{"formula": "single gas-phase pair of neutral As and Zr atoms", "case": "lowest electronic state found, unrestricted calculation", "xc": "scalar-relativistic CCSD(T)", "remark": "unlike r2SCAN's", "2M_S at R = 1.5 Å": 1, "2M_S at R = 1.6 Å": 1}
{"formula": "isolated neutral Cl–Cl atom pair", "case": "lowest electronic state found, unrestricted calculation", "xc": "scalar-relativistic r2SCAN", "2M_S at R = 1 Å": 0.00, "2M_S at R = 1.1 Å": 0.00, "2M_S at R = 1.2 Å": 0.00, "2M_S at R = 1.3 Å": 0.00, "2M_S at R = 1.4 Å": 0.00, "2M_S at R = 1.5 Å": 0.00}
{"formula": "single gas-phase pair of neutral V and Te atoms", "case": "lowest electronic state found, unrestricted calculation", "xc": "scalar-relativistic r2SCAN", "2M_S at R = 0.35 Å": 1, "2M_S at R = 0.4 Å": 1, "2M_S at R = 0.45 Å": 1, "2M_S at R = 0.5 Å": 1, "2M_S at R = 0.6 Å": 1, "2M_S at R = 0.7 Å": 1}
{"formula": "single gas-phase pair of neutral H and Sr atoms", "case": "lowest electronic state found, unrestricted calculation", "xc": "scalar-relativistic r2SCAN", "2M_S at R = 0.1 Å": 1, "2M_S at R = 0.125 Å": 1, "2M_S at R = 0.15 Å": 1, "2M_S at R = 0.2 Å": 1, "2M_S at R = 0.25 Å": 1, "2M_S at R = 0.3 Å": 1}
{"formula": "single gas-phase pair of neutral Br and Sr atoms", "case": "lowest electronic state found, unrestricted calculation", "xc": "scalar-relativistic CCSD(T)", "remark": "unlike r2SCAN's", "2M_S at R = 1.3 Å": 1}
{"formula": "an isolated pair of neutral Pd and W atoms", "case": "lowest electronic state found, spin-unrestricted", "xc": "scalar-relativistic Hartree-Fock", "remark": "unlike r2SCAN's", "2M_S at R = 1.4 Å": 4, "2M_S at R = 1.5 Å": 4}
{"formula": "an isolated pair of neutral P and Pt atoms", "case": "lowest electronic state found, spin-unrestricted", "xc": "scalar-relativistic r2SCAN", "2M_S at R = 0.6 Å": 1, "2M_S at R = 0.7 Å": 1, "2M_S at R = 0.8 Å": 1, "2M_S at R = 0.9 Å": 3, "2M_S at R = 1 Å": 3, "2M_S at R = 1.1 Å": 3}
{"formula": "single gas-phase pair of neutral Y and Nb atoms", "case": "lowest electronic state found, unrestricted calculation", "xc": "scalar-relativistic LDA", "remark": "unlike r2SCAN's", "2M_S at R = 0.3 Å": 2, "2M_S at R = 0.4 Å": 0.00, "2M_S at R = 1.3 Å": 2, "2M_S at R = 1.4 Å": 2, "2M_S at R = 1.5 Å": 2, "2M_S at R = 1.6 Å": 2}
{"formula": "an isolated pair of neutral Si and Cl atoms", "case": "lowest electronic state found, spin-unrestricted", "xc": "scalar-relativistic MP2", "remark": "unlike r2SCAN's", "2M_S at R = 0.5 Å": 1}
{"formula": "single gas-phase pair of neutral Si and V atoms", "case": "lowest electronic state found, unrestricted calculation", "xc": "scalar-relativistic Hartree-Fock", "remark": "unlike r2SCAN's", "2M_S at R = 0.4 Å": 3, "2M_S at R = 0.45 Å": 3, "2M_S at R = 0.6 Å": 3, "2M_S at R = 0.8 Å": 5, "2M_S at R = 0.9 Å": 5}
{"formula": "single gas-phase pair of neutral Ne and Se atoms", "case": "lowest electronic state found, unrestricted calculation", "xc": "scalar-relativistic r2SCAN", "2M_S at R = 3 Å": 2}
{"formula": "single gas-phase pair of neutral Be and Cl atoms", "case": "lowest electronic state found, unrestricted calculation", "xc": "scalar-relativistic r2SCAN", "2M_S at R = 1.3 Å": 1, "2M_S at R = 1.4 Å": 1, "2M_S at R = 1.5 Å": 1}
{"formula": "an isolated pair of neutral Cl and Ni atoms", "case": "lowest electronic state found, spin-unrestricted", "xc": "scalar-relativistic r2SCAN", "2M_S at R = 1.8 Å": 1}
{"formula": "single gas-phase pair of neutral Ne and Si atoms", "case": "lowest electronic state found, unrestricted calculation", "xc": "scalar-relativistic r2SCAN", "2M_S at R = 2.4 Å": 2, "2M_S at R = 2.6 Å": 2, "2M_S at R = 2.8 Å": 2}
{"formula": "single gas-phase pair of neutral Ar and Pb atoms", "case": "lowest electronic state found, unrestricted calculation", "xc": "scalar-relativistic r2SCAN", "2M_S at R = 0.7 Å": 2, "2M_S at R = 0.8 Å": 2, "2M_S at R = 0.9 Å": 2, "2M_S at R = 1 Å": 2, "2M_S at R = 1.1 Å": 2, "2M_S at R = 1.2 Å": 2}
{"formula": "single gas-phase pair of neutral I and Au atoms", "case": "lowest electronic state found, unrestricted calculation", "xc": "scalar-relativistic MP2", "remark": "unlike r2SCAN's", "2M_S at R = 0.6 Å": 2, "2M_S at R = 0.7 Å": 2, "2M_S at R = 0.9 Å": 2}
{"formula": "single gas-phase pair of neutral Sb and Hg atoms", "case": "lowest electronic state found, unrestricted calculation", "xc": "scalar-relativistic ωB97M-V", "remark": "unlike r2SCAN's", "2M_S at R = 2.4 Å": 1}
{"formula": "single gas-phase pair of neutral V and I atoms", "case": "lowest electronic state found, unrestricted calculation", "xc": "scalar-relativistic r2SCAN", "2M_S at R = 0.9 Å": 2, "2M_S at R = 1 Å": 2, "2M_S at R = 1.1 Å": 4, "2M_S at R = 1.2 Å": 4, "2M_S at R = 1.3 Å": 6, "2M_S at R = 1.4 Å": 4}
{"formula": "single gas-phase pair of neutral Ar and Nb atoms", "case": "lowest electronic state found, unrestricted calculation", "xc": "scalar-relativistic LDA", "remark": "unlike r2SCAN's", "2M_S at R = 0.5 Å": 1, "2M_S at R = 1.2 Å": 3, "2M_S at R = 1.4 Å": 3, "2M_S at R = 1.5 Å": 3, "2M_S at R = 1.6 Å": 3}
{"formula": "isolated neutral Ir–Ir atom pair", "case": "lowest electronic state found, unrestricted calculation", "xc": "scalar-relativistic r2SCAN", "2M_S at R = 0.45 Å": 0.00, "2M_S at R = 0.5 Å": 2, "2M_S at R = 0.6 Å": 2, "2M_S at R = 0.7 Å": 4, "2M_S at R = 0.8 Å": 4, "2M_S at R = 0.9 Å": 4}
{"formula": "single gas-phase pair of neutral Be and Ga atoms", "case": "lowest electronic state found, unrestricted calculation", "xc": "scalar-relativistic r2SCAN", "2M_S at R = 0.35 Å": 1, "2M_S at R = 0.4 Å": 1, "2M_S at R = 0.45 Å": 1, "2M_S at R = 0.5 Å": 1, "2M_S at R = 0.6 Å": 1, "2M_S at R = 0.7 Å": 3}
{"formula": "single gas-phase pair of neutral Zn and Kr atoms", "case": "lowest electronic state found, unrestricted calculation", "xc": "scalar-relativistic r2SCAN", "2M_S at R = 2 Å": 0.00, "2M_S at R = 2.2 Å": 0.00, "2M_S at R = 2.4 Å": 0.00, "2M_S at R = 2.6 Å": 0.00, "2M_S at R = 2.8 Å": 0.00, "2M_S at R = 3 Å": 0.00}
{"formula": "single gas-phase pair of neutral Se and Pd atoms", "case": "lowest electronic state found, unrestricted calculation", "xc": "scalar-relativistic Hartree-Fock", "remark": "the basis may hold a barely bound electron too tightly; unlike r2SCAN's", "2M_S at R = 0.35 Å": 2}
{"formula": "single gas-phase pair of neutral Li and Ag atoms", "case": "lowest electronic state found, unrestricted calculation", "xc": "scalar-relativistic Hartree-Fock", "remark": "unlike r2SCAN's", "2M_S at R = 0.25 Å": 2, "2M_S at R = 0.7 Å": 2, "2M_S at R = 0.8 Å": 2, "2M_S at R = 0.9 Å": 2}